Calculated properties

According to DFT-r2SCAN, rock-salt vanadium monohydride (space group Fm-3m, No. 225) (face: (1 1 1)) has a surface energy of the most stable (111) termination of 0.90 J m⁻² and a (111) work function for the energetically most favorable termination of 4.72 eV.